{"compound": "ordered Ge0.75Si0.25", "space_group": "P2_1/m, No. 11", "system": "neutral V_Ge (site 1 of 3), +2% biaxial epitaxial strain on (001), i.e. {10-10} of the hexagonal parent, 32-atom simulation cell, germanium-rich environment", "method": "MACE-MPA-0 (machine-learned potential)", "defect formation energy [eV]": 2.26}
{"compound": "Ca4Pt3Ag", "space_group": "R-3m", "method": "MACE-MPA-0 (machine-learned potential)", "average volume per atom [Å³/atom]": 22.0}
{"compound": "scheelite calcium wolframate", "system": "Au_W, 1 out of 8", "method": "SOGGA", "total magnetization of the cell [μB]": 3, "largest local magnetic moment (spin contribution) [μB]": 0.685}
{"compound": "tin ditelluride(110) surface", "space_group": "Pa-3, No. 205", "system": "10.6 Å thick", "method": "r2SCAN", "ionization potential (IP) [eV]": 4.29}
{"compound": "W4VTa", "space_group": "P4/mmm, No. 123", "system": "neutral v_W (next to 4 Ta, 1 V and 9 W), calculated in a cell of 24 atoms", "method": "PBEsol", "density of states N(E) averaged over approximately E_F ± 0.4 eV [states/eV per atom]": 0.636}
{"compound": "PdAsS", "space_group": "P2_13, No. 198", "method": "r2SCAN", "formation energy [eV/atom]": -0.43}
{"compound": "MoTa4(001) surface", "space_group": "I4/mmm, No. 139", "system": "8.2 Å thick", "method": "LDA", "density of states N(E) averaged over approximately E_F ± 0.2 eV [states/eV per atom]": 1.061}
{"compound": "Zn3Ta(10-10) surface", "space_group": "P6_3/mmc, No. 194", "system": "11.9 Å thick", "method": "PBEsol", "density of states N(E) averaged over approximately E_F ± 0.2 eV [states/eV per atom]": 0.457}